Simulation summary

## cubic diamond (carbon), substitutional tin atom neighboring a carbon vacancy, charge +1, spin 1/2, about C2h symmetry, nucleus: C with 4 C at 1.54 to 1.56 Å, 4.49 Å from the atom with the most spin, mean of 4 alike
DD-PBE0 on HSE06 geometries results
isotropic HFCC for ¹³C: 3.45 MHz
anisotropic ¹³C HFC A_aniso (A∥ = A_iso + 2A_aniso): 0.69 MHz
net unpaired spin inside the atomic Voronoi polyhedron: 0.004 electrons

## 4H-carborundum, iridium at the silicon position, 4H polytype, charge -2, spin 3/2, on the hexagonal site of Si, about C3v symmetry, nucleus: C with 3 Si at 1.82 to 1.83 Å and 1 Ir at 2.08 Å, 2.08 Å from the atom with the most spin
r2SCAN on HSE06 geometries results
remark: in a test radical the isotropic part was over 25% off the all-electron value
isotropic HFCC for ¹³C: 7.64 MHz
anisotropic ¹³C HFC A_aniso (A∥ = A_iso + 2A_aniso): 3.03 MHz